Simulation summary

| Formula | Space group | System | Functional | Result |
|---|---|---|---|---|
| Sc3ZrSn2N2 | P3m1 | - | GGA-PBEsol | density of states within about 0.4 eV of the Fermi energy 0.385 states/eV per atom |
| Hf₅In | P4/mmm, no. 123 | - | LDA | density of states within about 0.4 eV of the Fermi energy 1.108 states/eV per atom |
| In₃Te₂(11-20) surface | R-3m, no. 166 | 8.6 Å thick film | HISS | calculated E_gap 0.00 eV |
| TiIr₂In(110) surface | P4/mmm, no. 123 | 6.3 Å thick film | r2SCAN+rVV10 | density of states within about 0.2 eV of the Fermi energy 0.842 states/eV per atom |